Calculated properties

B4P2AsSb [P-4m2]
functional: MS0
volume per atom: 13.6 A^3/atom

palladium platinum sulfide (PdPt3S4) [C2/m]
functional: DFT (PBEsol)
average DOS within approximately ±0.2 eV of the Fermi level: 0.473 states/eV per atom

monoclinic barium carbonate [P21/m]
functional: DFT (r2SCAN)
lowest q = 0 optical phonon frequency ν_opt (minus sign if imaginary): 62.19 cm^-1
average ε∞: 2.668
directionally averaged long-wavelength refractive index: 1.633
experiment: BaCO3 (aragonite type, Pnma): refractive index 1.62 (average over the principal directions)

lanthanum aluminum lutetium oxide (LaAl2LuO6) [P3m1]
functional: DD-r2SCANH
calculated smallest direct gap: 5.622 eV

MgSiPAs [Cc]
functional: DFT (r2SCAN)
mean As–neighbor distance (4 nearest neighbors): 2.485 angstrom

Sr-Pt-Sn compound SrPt3Sn2 [P6/mmm]
functional: DFT (r2SCAN)
D_calc: 11.83 g cm⁻³
mean nearest-neighbour (NN) spacing: 2.828 angstrom
a: 5.928 angstrom
lattice constant c: 4.199 angstrom
average distance from the Sn site to its 6 nearest neighbors: 2.708 angstrom

yttrium copper telluride (Y2Cu2Te) [P-6m2]
functional: hybrid DFT (HSE06)
remark: without LO-TO splitting
highest Γ-point phonon frequency: 229 cm^-1

molybdenum tungsten oxide (MoW3O12) [Cm]
functional: DFT (r2SCAN)
volume per atom: 14.0 A^3/atom

Cd3Mg2SeTe4 [I-4m2]
functional: DFT (r2SCAN)
lowest q = 0 optical phonon frequency ν_opt (minus sign if imaginary): 31.04 cm^-1
average ε∞: 6.272
directionally averaged long-wavelength refractive index: 2.504

cerium tin oxide (CeSnO4) [P4/mmm], 1/1 SL
functional: DFT (PBEsol)
formation energy: -2.38 eV atom⁻¹

In4Sb3P [Cm], -1% uniaxial strain along [001]
functional: hybrid DFT (HSE06)
E(ε) − E(0): 0.865 meV per atom
stress along the uniaxial loading direction (positive for tension): -0.801 GPa

bismuth copper oxide (BiCuO2) [P63/mmc]
functional: PET-OMat-S+D3(BJ) (machine-learned potential)
elastic stiffness c44: 7.38 GPa
Poisson's ratio (Hill): 0.416
polycrystalline longitudinal sound velocity: 4.247 km/s
transverse sound velocity vt of the polycrystalline aggregate: 1.614 km/s
Debye temperature from elastic wave velocities: 211.0 K

niobium molybdenum germanide (NbMoGe4) [C2/m]
functional: DFT (PBEsol)
polycrystalline longitudinal sound velocity: 6.292 km/s
transverse sound velocity vt of the polycrystalline aggregate: 3.897 km/s
Debye temperature from elastic wave velocities: 514.3 K

NbMoS3Se [P3m1], -1.5% [11-20] uniaxial strain
functional: rVV10
remark: without LO-TO splitting
highest Γ-point phonon frequency: 401 cm^-1

Ni-Au-Ag-In compound NiAuAgIn [I-4m2]
functional: DFT (r2SCAN)
remark: doubtful: differences from other cells or methods may come from unequal k-meshes, smearings or other settings
lowest q = 0 optical phonon frequency ν_opt (minus sign if imaginary): 104.4 cm^-1

barium strontium calcium telluride (BaSr2Ca2Te5) [C2/m]
functional: MACE-MPA-0 (machine-learned potential)
formation energy: -1.72 eV atom⁻¹